Calculated properties

trigonal Au2In2Sb in No. 156, pressurized to 3 GPa | r2SCAN meta-GGA | change in cell volume -4.064 %
rhombohedral Au2Pb5 in No. 166, pressurized to 0.5 GPa | r2SCAN meta-GGA | change in cell volume -0.944 %
tetragonal Ti6MnCo in No. 139, pressurized to 1.5 GPa | r2SCAN meta-GGA | change in cell volume -1.046 %
Al6Se5S in P3m1, at 1.5 GPa | HSE06+D3 | change in cell volume -5.580 %
rhombohedral Bi3SbTe6 in No. 166, pressurized to 4 GPa | r2SCAN+rVV10 | change in cell volume -8.906 %
rhombohedral RuCoSi4 in No. 166, pressurized to 20 GPa | r2SCAN meta-GGA | change in cell volume -8.222 %
rhombohedral ordered SnS0.2Se0.6Te0.2 in No. 160, pressurized to 1 GPa | DFT (PBEsol) | change in cell volume -1.749 %
BaSnO3 in R-3, at 15 GPa | HSE06 hybrid DFT | change in cell volume -11.60 %
rhombohedral Ga4BP5 in No. 160, pressurized to 6 GPa | HSE06 hybrid DFT | change in cell volume -5.417 %
hexagonal RhCu7 in No. 187, pressurized to 5 GPa | r2SCAN meta-GGA | change in cell volume -3.162 %
rhombohedral Fe6Co in No. 166, pressurized to 4.5 GPa | DFT (PBEsol) | change in cell volume -2.047 %
IrNiSi in P4/nmm, at 6 GPa | r2SCAN meta-GGA | change in cell volume -2.224 %
Pb5Sn2Se2Te5 in R3m, at 2 GPa | r2SCAN meta-GGA | change in cell volume -3.952 %
tetragonal Pt4Pd5 in No. 139, pressurized to 4 GPa | r2SCAN meta-GGA | change in cell volume -1.749 %
tetragonal Al5SiS4 in No. 87, pressurized to 8 GPa | DFT (PBEsol) | change in cell volume -7.852 %
rhombohedral Ba2BiTaO6, pressurized to 4 GPa | HSE06 hybrid DFT | change in cell volume -2.717 %
rhombohedral TaTi3Si4C8 in No. 160, pressurized to 8 GPa | r2SCAN meta-GGA | change in cell volume -3.743 %
CdSn4Se5 in I4/m, at 3 GPa | r2SCAN meta-GGA | change in cell volume -5.050 %
Na3InCl6 in R3, at 2 GPa | HSE06 hybrid DFT | change in cell volume -7.099 %
rhombohedral In2Ga4AlP7 in No. 160, pressurized to 3 GPa | HSE06 hybrid DFT | change in cell volume -3.430 %
monoclinic C10H24N2NiO6 in No. 5, pressurized to 3 GPa | r2SCAN+rVV10 (remark: doubtful: two programs disagree under rVV10) | change in cell volume -14.59 %
triclinic In7N3Sb2As2 in No. 1, pressurized to 1 GPa | r2SCAN meta-GGA | change in cell volume -1.296 %
trigonal InAl5P2As4 in No. 156, pressurized to 0.5 GPa | HSE06 hybrid DFT | change in cell volume -0.638 %
rhombohedral Co6Al in No. 148, pressurized to 1.5 GPa | r2SCAN meta-GGA | change in cell volume -0.816 %
tetragonal MnCo3Pt2Ni2 in No. 115, pressurized to 12 GPa | r2SCAN meta-GGA | change in cell volume -4.976 %
Mg3PN3 in P63/mmc, at 3 GPa | r2SCAN meta-GGA | change in cell volume -2.656 %
rhombohedral La2NiVO6 in No. 148, pressurized to 3 GPa | r2SCAN meta-GGA | change in cell volume -1.611 %
Y7LuC3N in R3m, at 3 GPa | r2SCAN meta-GGA | change in cell volume -3.791 %
C3I3N3 in R-3c, at 4.5 GPa | HSE06+D3 | change in cell volume -22.58 %
wurtzite GaP in No. 186, pressurized to 2 GPa | HSE06 hybrid DFT | change in cell volume -2.122 %
Ni2Cu7Sn3 in P3m1, at 20 GPa | r2SCAN meta-GGA | change in cell volume -10.27 %
NiAs-type IrSn, pressurized to 3 GPa | r2SCAN meta-GGA | change in cell volume -1.675 %